crystal; system; theory; remark; energy of the molecule beside the bond before it reacts (relative to the free gas and the empty glass) [eV]
FSG (SiOF) with 7 at.% F (modeled as Si₃₆F₈O₆₈); reaction Si-F + H2O → Si-OH + HF of one molecule with one Si-F bond, one bond (1.58 Å) selected as representative, nearest neighbors of the attacked Si: F 1.58 Å, O 1.60 Å, O 1.62 Å, O 1.62 Å, leaving F bonded to 1 Si; r2SCAN on r2SCAN+rVV10 geometries; "not checked against measurements; the glass is a bond-switching model"; -0.28
BPSG with an atomic ratio B:P:Si = 3:2:14 (modeled as Si₂₈B₆P₄O₇₅); reaction B-O + H2O → B-OH + H-O of one molecule with one B-O bond, at one 1.36 Å bond between the attacked B (bonded to 3 O) and the leaving O (bonded to 1 B and 1 Si, bond angle 160°), selected for its low transition state; r2SCAN+rVV10; "not checked against measurements; the glass is a bond-switching model"; -0.58